Computed values

At the rVV10 level, WVSe2Te2 (space group P-6m2) shows a bulk elastic modulus of 40 GPa.
At the HSE06 level, TiNa3KS4 (space group P-43m) shows an average volume per atom of 32.3 Å^3/atom.
At the r²SCAN+rVV10 level, PbGeSe2 (space group P4/nmm) (on the lattice of PbSnSe2) shows a calculated direct gap Eg,dir of 0.544 eV.
According to WC, SiZr2TiO8 (space group Cmm2) (remark: doubtful: it includes the strain energy of another functional's geometry) has a formation enthalpy of -3.11 eV atom⁻¹.
According to r²SCAN, V2HfC2 (space group Immm) has a ρ_calc of 8.400 g/cm^3, a ⟨dNN⟩ of 2.062 Å, a lattice constant a of 3.092 Å, a b-axis length of 3.993 Å, a c-axis lattice parameter of 9.747 Å and an average distance from the Hf site to its 4 nearest neighbors of 2.261 Å.
According to PBEsol, FrCoF6 (space group R-3) (on the lattice of FrRhF6) has a lowest ω_opt(Γ) (< 0 if imaginary) of 29.75 1/cm.
According to HSE12s+SOC, AgCoBa2C (space group P4/mmm) (remark: doubtful: the cells may be in different spin or electronic states, so their differences needn't come from the stated change) has an average volume per atom of 26.2 Å^3/atom.
According to LAK, AlGaPSb (space group R3m) (remark: doubtful) has an electron effective mass m* of 0.30 mₑ.
According to PBEsol, CrYF6 (space group R-3) (-4.5% biaxial strain in the (0001) plane, other dimensions held) has a maximum local spin moment of 2.492 Bohr magnetons, a strain-induced change in total energy of 1.681 meV atom⁻¹ and a mean in-plane stress σ∥ (positive = tensile) of -0.489 GPa.
At the r²SCAN level, IrPS (space group P213) shows a calculated direct gap Eg,dir of 2.632 eV.
According to PET-OMAD-S (machine-learned potential), chalcopyrite CuBS2 has a modulus of rigidity (Hill average) of 63.51 GPa, an E_Hill of 162.3 GPa, a C11 of 183.8 GPa, a C12 of 95.07 GPa, a C13 of 92.54 GPa and a C33 of 169.2 GPa.
At the PBEsol level, GaCuNi2 (space group I-4m2) (remark: without LO-TO splitting) shows a top zone-centre optical mode of 270 1/cm.
According to PBEsol, HgLi2Br4 (space group I-42m) (at 1 GPa) has an average volume per atom of 26.5 Å^3/atom.
At the r²SCAN level, KNaPH (space group P3m1) shows a calculated band gap of 1.56 eV.
According to MACE-MPA-0 (machine-learned potential), Ag3ScLuLa (space group I4/mmm) has a lowest ω_opt(Γ) (< 0 if imaginary) of 37.25 1/cm.
According to MACE-MPA-0 (machine-learned potential), InAl3P3As (space group Pmm2) (at 4.5 GPa) has an average volume per atom of 21.6 Å^3/atom.